First-principles data

Calculations on the (0001) surface plane of TaTi2TlS6 (No. 162) with r2SCAN yield a work function of 3.67 eV.
Calculations on the (112) surface of La32NTe23 (I-4) with r2SCAN+rVV10 (remark: perhaps lowered by a distortion) yield a surface energy of 0.89 J/m².
Calculations on Ti2BN (No. 166) with r2SCAN yield a bulk modulus of 230 GPa.
With HSE06 with spin-orbit coupling, we obtain for SnCsSe2S (No. 2) a computed band gap of 1.98 eV.
With r2SCAN, we obtain for Rb3Cs (No. 194) (remark: the magnetic order is undecided) a magnetic moment of 0.13 μB per atom.
Calculations on the (110) surface plane of Co10MnB3 (No. 225) with r2SCAN yield a surface energy of 2.51 J/m².
With r2SCAN, we obtain for the (211) surface plane of Sn6AgPt3 (No. 139) a work function of 4.36 eV.
With r2SCAN, we obtain for Al24SnGe4TcO48 (No. 3) (remark: the magnetic order is undecided) a magnetic moment of 0.04 μB per atom.
Calculations on PdAlTe2 (I-42d) with r2SCAN+rVV10 yield a volume of 28.1 Å³ per atom.
Calculations on the (001) surface of Cs3Nb8O12 (I4/mmm) with r2SCAN yield a work function of 0.72 eV.
With r2SCAN, we obtain for ZrHf3Sc2C3N3 (No. 156) a density of 9.09 g/cm³, a cohesive energy of 7.45 eV/atom and a states at Fermi level of 0.13 per eV per atom.
With r2SCAN, we obtain for BaW28Al6Ge2B32 (Cmmm) a density of 12.71 g/cm³, a cohesive energy of 6.88 eV/atom and a states at Fermi level of 0.29 per eV per atom.